Computed values

When a surface Ru atom (bonded to H, O and 9 Ru, and to Si of the adsorbate; 1.0 Å below the adsorbate-free surface's top heavy atom; one of 2 alike) beside reacted SiH3(NMe2) (split into C2H7NSi (on Ru) and 2 × H (on Ru)) on (0001) face of ruthenium with 25% of its hcp hollows filled by oxygen in a 2×2 superstructure (coverage 0.99 per nm²) is calculated with r2SCAN on r2SCAN+rVV10 geometries (remark: other products may be lower), the Bader charge of Ru (ground state) is 0.04 e and the Bader charge of Ru (with the core hole, counting its charge) is -0.25 e.